crystal; symmetry; case; theory; remark; result
HgCu3Li8Ge4; P-43m, no. 215; -; r2SCAN+rVV10, for the best-conducting or the mean polarisation; -; lowest plasmon energy for the most conductive or the average polarisation 2.07 eV
Ti5ZrC3; C2/m, no. 12; -; isotropic Eliashberg theory in r2SCAN; -; superconducting critical temperature Tc (isotropic Migdal–Eliashberg, r2SCAN) 0.3 K
Dy5AsSe5; C2/m, no. 12; -; r2SCAN+rVV10; -; "mass density 7.60 g/cm3; decomposition energy ΔEd (compound minus competing phases) -9 meV per atom; DOS at EF 0.26 per eV per atom"
Sc5N4H; I4/m, no. 87; -; r2SCAN meta-GGA; -; "width of the spectral range with hyperbolic behavior 0.00 eV; chroma √(a*² + b*²) 13; CIELAB lightness 54; red–green coordinate a* 11; CIELAB b* 7; minimum principal-axis plasma energy ħω_p,min 2.70 eV"
BiTlO2; R3m, no. 160; -; HSE06 with spin-orbit coupling; -; "proportion of conduction band edge spin polarization along one axis, HSE06 hybrid functional 95 %; CB-edge spin splitting Δc from HSE06 32 meV; HSE06 band gap including spin-orbit coupling 0.28 eV; uniaxial share of the spin texture around the valence band maximum, calculated with HSE06 96 %; VBM spin splitting (HSE06) 40 meV; linear-in-k spin-splitting parameter of the valence band edge from HSE06 1.50 eV Å"
AlGaMn2Si2; P4mm, no. 99; -; r2SCAN meta-GGA; -; average volume per atom 11.9 A^3/atom
Sc8N7; Fm-3m, no. 225; -; r2SCAN meta-GGA; -; "phonon-limited resistivity at 300 K along the most conductive direction (r2SCAN) 20.93 micro-ohm cm; ρ_max/ρ_min over crystal directions in r2SCAN 1.00; ρph(77 K) from Ziman's resistivity formula 0.58 micro-ohm cm; temperature coefficient of the phonon-limited resistivity at 300 K in r2SCAN 0.525 % per K; τ_Drude (300 K, r2SCAN) 28.5 fs; ħω_p (r²SCAN) 2.87 eV"
ScLuGe2; Pmmn, no. 59; -; r2SCAN meta-GGA; -; "mass density 7.57 g/cm3; decomposition energy ΔEd (compound minus competing phases) 7 meV per atom; cohesive energy Ec 4.91 eV per atom; DOS at EF 0.43 per eV per atom"
Ga2La; P6/mmm, no. 191; (10-11) face; r2SCAN meta-GGA; -; surface formation energy 0.99 J/m2
Zn2Ni4CoSi8; R-3m, no. 166; -; DFT (PBEsol); -; magnetization M 0.00 μB/atom
MgCaLiPTe; P3m1, no. 156; -; MPB, on r2SCAN with the gap of HSE06; -; minimum waveguide pitch (two guides, λ = 532 nm) 504 nm
OsTmH5; Cmcm, no. 63; -; r2SCAN meta-GGA; 4f levels left out; theoretical Eg 1.81 eV